With r²SCAN, we obtain for Sc$_2$InSe (R3m) a nearest neighbours (Sc–Se) of 2.65 Å and a nearest neighbours (Sc–In) of 3.10 Å.